{"compound": "Ag2HgGeSeTe3", "space_group": "Cm", "system": "(010) surface, 8.9 Å film", "method": "DFT (PBEsol)", "EA [eV]": 4.33}
{"compound": "Fe3Ni7", "space_group": "C2/m", "method": "DFT (PBEsol)", "remark": "without LO-TO splitting", "highest-frequency Γ mode without LO–TO splitting [1/cm]": 287}
{"compound": "CaV₂O₆", "space_group": "C2/m", "system": "carbon replacing oxygen (C_{O}) (site 3 of 3), 1 in 18", "method": "PBEsol+SOC", "remark": "doubtful: differences from other cells or methods may come from unequal k-meshes, smearings or other settings", "maximum site-projected spin moment [μB]": 0.666}
{"compound": "Re₃Fe₃AlGa", "space_group": "Fmmm", "method": "r2SCAN meta-GGA", "E_form [eV atom⁻¹]": 0.03}
{"compound": "Fe₃Si₄ (010) surface", "space_group": "C2/m", "system": "9.0 Å film", "method": "HISS", "magnetization M [μB per atom]": 1.07}
{"compound": "TaN", "space_group": "P-62m", "system": "(10-10) surface, 7.5 Å film", "method": "r2SCAN meta-GGA", "mean density of states in a window of roughly ±0.2 eV centred on EF [states/eV per atom]": 0.352}
{"compound": "MoSeTe", "space_group": "Pnnm", "system": "2D form, 2 layers", "method": "OFR2", "ionization potential [eV]": 4.98}
{"compound": "Ba₂CaS₃ (100) surface", "space_group": "Immm", "system": "8.6 Å film", "method": "sX-LDA", "EA [eV]": 1.93}
{"compound": "SrCa₃Rh₂Ag₂N₂", "space_group": "Fmmm", "method": "r2SCAN meta-GGA", "bulk modulus [GPa]": 78}
{"compound": "Cd3Zn3S2Te2Se2", "space_group": "Pm", "method": "Stillinger-Weber (force field)", "polycrystalline transverse sound velocity [km/s]": 2.364, "Debye temperature from elastic constants [K]": 265.2}
{"compound": "Ti₂Ta₂Ru₃Cu", "space_group": "R3m", "system": "nickel replacing copper (NiCu), 1 in 4", "method": "BEEF-vdW", "remark": "doubtful: it includes the strain energy of another functional's geometry", "ΔE_sub [eV]": -0.61}
{"compound": "Heusler MnCo₂Sn", "system": "gallium replacing cobalt (GaCo), 12.5% Ga", "method": "DFT (PBEsol)", "lattice parameter along the a axis [Å]": 5.970, "average distance from the impurity site to the 8 nearest atoms [Å]": 2.632, "relative variation of the volume per atom [%]": 3.570}
{"compound": "NbWMo₃ (100) surface", "space_group": "I4mm", "system": "11.1 Å film", "method": "DFT (PBEsol)", "specific surface energy [J/m^2]": 3.71}
{"compound": "ZnCdGePbAs₄", "space_group": "C2", "method": "PET-MAD-S 1.6 (machine-learned potential)", "mixing enthalpy with respect to I-42m Zn₂GePbAs₄ and I-42m Cd₂GePbAs₄ [meV/atom]": 3.097}
{"compound": "Na₃Ba₃Sb₂Bi", "space_group": "P-62m", "method": "HSE06 hybrid DFT", "computed electronic band gap [eV]": 1.26}
{"compound": "Ti₆ZnTe₂", "space_group": "P-62m", "system": "neutral titanium vacancy (VTi) (11-fold site), 27-atom cell, from the pure elements", "method": "DFT-LDA", "ΔEf [eV]": 1.53}
{"compound": "Mg₂Ag₃In", "space_group": "P-3m1", "method": "SCAN+rVV10", "mean density of states in a window of roughly ±0.2 eV centred on EF [states/eV per atom]": 0.225}
{"compound": "Mg₂GaPN₄", "space_group": "Pmn2₁", "system": "germanium replacing gallium (GeGa), 1 in 4", "method": "TASK", "M_tot per cell [μB]": 0.998, "maximum site-projected spin moment [μB]": 0.261}
{"compound": "Rb₂N₃I", "space_group": "P4/mbm", "system": "selenium replacing nitrogen (SeN) (5-fold site), 1 in 12", "method": "WC", "remark": "doubtful: it includes the strain energy of another functional's geometry", "ΔE_sub [eV]": 2.46}
{"compound": "Au4Ag7", "space_group": "P-6m2", "method": "DFT (PBEsol)", "mean density of states in a window of roughly ±0.4 eV centred on EF [states/eV per atom]": 0.285}
{"compound": "Y₄Rh₃Au", "space_group": "P4/mmm", "system": "neutral rhodium vacancy (VRh) (site 1 of 2), 32-atom cell, from the pure elements", "method": "r2SCAN meta-GGA", "ΔEf [eV]": 1.84}
{"compound": "RuFeRhGa", "space_group": "F-43m", "system": "manganese replacing ruthenium (MnRu), 1 in 8", "method": "r2SCAN meta-GGA", "mean density of states in a window of roughly ±0.4 eV centred on EF [states/eV per atom]": 0.427, "spin polarization near EF [%]": 28.43, "M_tot per cell [μB]": 37.67, "maximum site-projected spin moment [μB]": 3.660}
{"compound": "Nb₄B₂SnS", "space_group": "P-6m2", "method": "PET-MAD-S 1.6 (machine-learned potential)", "remark": "without LO-TO splitting", "highest-frequency Γ mode without LO–TO splitting [1/cm]": 627}
{"compound": "K₃H₂F", "space_group": "I4/mmm", "method": "r2SCAN meta-GGA", "lattice parameter along the a axis [Å]": 3.896, "unit-cell parameter c [Å]": 16.55}
{"compound": "Mg₂ScPd (110) surface", "space_group": "F-43m", "system": "7.1 Å film", "method": "DFT (PBEsol)", "mean density of states in a window of roughly ±0.2 eV centred on EF [states/eV per atom]": 0.890}
{"compound": "Zr₃Au₂Zn₄", "space_group": "C2/m", "method": "HISS", "computed electronic band gap [eV]": 0.00}
{"compound": "MgHg₂Se₃ (100) surface", "space_group": "Imm2", "system": "10.8 Å film", "method": "SevenNet-l3i5 (machine-learned potential)", "specific surface energy [J/m^2]": 0.23}
{"compound": "Cs₃RbBr₄", "space_group": "Im-3m", "method": "r2SCAN meta-GGA", "lattice parameter along the a axis [Å]": 8.567}
{"compound": "Ga₃BP₄", "space_group": "Amm2", "method": "mTASK", "computed max. energy gap near EF [eV]": 1.706, "computed E_LUMO − E_HOMO [eV]": 1.706}
{"compound": "MgSc2Br6", "space_group": "C2/m", "system": "sheet, 1 layer", "method": "rVV10", "E_form [eV atom⁻¹]": -1.72}
{"compound": "LaNiAu₂ (001) surface", "space_group": "Cmcm", "system": "11.2 Å film", "method": "DFT (PBEsol)", "WF [eV]": 4.51}
{"compound": "CaMgLa₂", "space_group": "P4mm", "method": "r2SCAN meta-GGA", "lattice parameter along the a axis [Å]": 3.758, "unit-cell parameter c [Å]": 9.994, "density [g/cc]": 4.026, "mean nearest-neighbor separation [Å]": 3.522, "smallest interatomic separation [Å]": 3.458}